Simulation summary

When Sc segregant at the Σ3 (112)[1-10] STGB in bcc Mo (1 solute atom per 0.73 nm²) is calculated with RPBE (remark: only its sign in r2SCAN was checked against measurements), the ΔW_sep per solute atom (Rice-Wang), solute at the most stable site of either fracture surface, negative for embrittlement is -1.10 eV.
We ran RPBE on Ta at the Σ5 (310)[001] symmetric tilt grain boundary in fcc Cu (one solute atom per 0.81 nm²) (remark: only its sign in r2SCAN was checked against measurements) and found that its ΔW_sep per solute atom (Rice-Wang), solute at the most stable site of either fracture surface, negative for embrittlement is 0.50 eV.